Calculated properties

Within r2SCAN+rVV10 shifted to the HSE06 gap, At2Br (C2) is found to have a calculated absorption edge offset above E_g of 0.09 eV, a direct absorption edge (α = 10 μm⁻¹) of 1.98 eV, a direct absorption coefficient at 589 nm of 23 per μm and an ideal solar conversion efficiency of a 0.5 micron thick PV cell without phonon-assisted absorption of 28.0 %.
RbK5O3 (C2/m) was studied in r2SCAN+rVV10 shifted to the HSE06 gap, where its calculated absorption edge offset above E_g equals 0.25 eV, its direct absorption edge (α = 10 μm⁻¹) equals 2.73 eV, its direct absorption coefficient at 589 nm equals 3.1 per μm and its ideal solar conversion efficiency of a 0.5 micron thick PV cell without phonon-assisted absorption equals 19.9 %.
SrLaSe2F (P4/nmm) was studied in r2SCAN+rVV10 shifted to the HSE06 gap, where its calculated absorption edge offset above E_g equals 0.05 eV, its direct absorption edge (α = 10 μm⁻¹) equals 3.07 eV, its direct absorption coefficient at 589 nm equals 0.40 per μm and its ideal solar conversion efficiency of a 0.5 micron thick PV cell without phonon-assisted absorption equals 11.0 %.
Tl3SmSc2Te6 (C2/m) was studied in r2SCAN+rVV10 shifted to the HSE06 gap (remark: 4f levels left out), where its calculated absorption edge offset above E_g equals 1.13 eV, its direct absorption edge (α = 10 μm⁻¹) equals 2.31 eV, its direct absorption coefficient at 589 nm equals 2.1 per μm and its ideal solar conversion efficiency of a 0.5 micron thick PV cell without phonon-assisted absorption equals 7.5 %.
Within r2SCAN+rVV10 shifted to the HSE06 gap, Cs2ZnVS4 (Fddd) is found to have a calculated absorption edge offset above E_g of 0.04 eV, a direct absorption edge (α = 10 μm⁻¹) of 2.78 eV, a direct absorption coefficient at 589 nm of 0.00 per μm and an ideal solar conversion efficiency of a 0.5 micron thick PV cell without phonon-assisted absorption of 9.7 %.
NaMn2CrCl8 (P2/m) was studied in r2SCAN+U shifted to the HSE06 gap, where its calculated absorption edge offset above E_g equals 0.38 eV, its direct absorption edge (α = 10 μm⁻¹) equals 3.06 eV, its direct absorption coefficient at 589 nm equals 0.00 per μm and its ideal solar conversion efficiency of a 0.5 micron thick PV cell without phonon-assisted absorption equals 7.7 %.
Within r2SCAN+rVV10 shifted to the HSE06 gap, BaPaZnP3 (P2_1/m) is found to have a calculated absorption edge offset above E_g of 0.27 eV, a direct absorption edge (α = 10 μm⁻¹) of 1.90 eV, a direct absorption coefficient at 589 nm of 28 per μm and an ideal solar conversion efficiency of a 0.5 micron thick PV cell without phonon-assisted absorption of 24.9 %.
Within r2SCAN shifted to the HSE06 gap, tetragonal Mg2CoH5 is found to have a calculated absorption edge offset above E_g of 1.27 eV, a direct absorption edge (α = 10 μm⁻¹) of 2.67 eV, a direct absorption coefficient at 589 nm of 0.00 per μm and an ideal solar conversion efficiency of a 0.5 micron thick PV cell without phonon-assisted absorption of 4.6 %.
Hg3SbI3 (Pm) was studied in r2SCAN+rVV10 shifted to the HSE06 gap, where its calculated absorption edge offset above E_g equals 0.01 eV, its direct absorption edge (α = 10 μm⁻¹) equals 1.73 eV, its direct absorption coefficient at 589 nm equals 15 per μm and its ideal solar conversion efficiency of a 0.5 micron thick PV cell without phonon-assisted absorption equals 31.8 %.
Zr2RhIrBi2 (Pm) was studied in r2SCAN shifted to the HSE06 gap, where its calculated absorption edge offset above E_g equals 0.04 eV, its direct absorption edge (α = 10 μm⁻¹) equals 2.05 eV, its direct absorption coefficient at 589 nm equals 11 per μm and its ideal solar conversion efficiency of a 0.5 micron thick PV cell without phonon-assisted absorption equals 31.4 %.
K3AcBi2S6 (C2/m) was studied in r2SCAN shifted to the HSE06 gap + spin-orbit coupling, where its calculated absorption edge offset above E_g equals 0.17 eV, its direct absorption edge (α = 10 μm⁻¹) equals 2.70 eV, its direct absorption coefficient at 589 nm equals 0.00 per μm and its ideal solar conversion efficiency of a 0.5 micron thick PV cell without phonon-assisted absorption equals 11.1 %.
Within r2SCAN shifted to the HSE06 gap + spin-orbit coupling, Ba2Ag5BiS6 (C2/m) is found to have a calculated absorption edge offset above E_g of 0.26 eV, a direct absorption edge (α = 10 μm⁻¹) of 2.45 eV, a direct absorption coefficient at 589 nm of 3.9 per μm and an ideal solar conversion efficiency of a 0.5 micron thick PV cell without phonon-assisted absorption of 22.7 %.
Within r2SCAN+rVV10 shifted to the HSE06 gap, BiPSe4 (C2/c) is found to have a calculated absorption edge offset above E_g of 0.34 eV, a direct absorption edge (α = 10 μm⁻¹) of 1.94 eV, a direct absorption coefficient at 589 nm of 14 per μm and an ideal solar conversion efficiency of a 0.5 micron thick PV cell without phonon-assisted absorption of 23.8 %.
Within r2SCAN shifted to the HSE06 gap, Cu2In2TeS3 (C2) is found to have a calculated absorption edge offset above E_g of 0.04 eV, a direct absorption edge (α = 10 μm⁻¹) of 2.21 eV, a direct absorption coefficient at 589 nm of 8.5 per μm and an ideal solar conversion efficiency of a 0.5 micron thick PV cell without phonon-assisted absorption of 30.8 %.
Within r2SCAN+rVV10 shifted to the HSE06 gap, Ba2SrAs4 (Fdd2) is found to have a calculated absorption edge offset above E_g of 0.25 eV, a direct absorption edge (α = 10 μm⁻¹) of 1.79 eV, a direct absorption coefficient at 589 nm of 16 per μm and an ideal solar conversion efficiency of a 0.5 micron thick PV cell without phonon-assisted absorption of 26.7 %.
Within r2SCAN+U shifted to the HSE06 gap, YbNi2F8 (C2) is found to have a calculated absorption edge offset above E_g of 0.02 eV, a direct absorption edge (α = 10 μm⁻¹) of 2.82 eV, a direct absorption coefficient at 589 nm of 1.7 per μm and an ideal solar conversion efficiency of a 0.5 micron thick PV cell without phonon-assisted absorption of 18.8 %.